DFT results

compound & symmetry & theory & reflectance (λ = 450 nm) [%] & reflectance (λ = 550 nm) [%] & reflectance (λ = 633 nm) [%] & reflectance (λ = 650 nm) [%] \\
\hline
monoclinic intermetallic V4W3Mo4 & C2/m, #12 & r2SCAN & 57 & 57 & 59 & 59 \\
monoclinic Sc6Sb5Te & C2/m, #12 & r2SCAN+rVV10 & 43 & 43 & 42 & 42 \\
tetragonal ScZr2InB (scandium zirconium indium boride) & P4/mmm, #123 & r2SCAN & 56 & 51 & 49 & 50 \\
orthorhombic intermetallic Y6Zn5Sn & Cmmm, #65 & r2SCAN & 53 & 53 & 54 & 54 \\
rhombohedral VMnCo4Si2 (vanadium manganese cobalt silicide) & R-3m, #166 & r2SCAN & 57 & 47 & 44 & 45 \\
orthorhombic intermetallic Sr3Pd4Sn4 & Immm, #71 & r2SCAN & 45 & 53 & 59 & 59 \\
hexagonal intermetallic NdZnIn & P63/mmc, #194 & r2SCAN & 41 & 44 & 43 & 44 \\
rhombohedral intermetallic Ag4ZnAl2 & R-3m, #166 & r2SCAN & 56 & 57 & 72 & 77 \\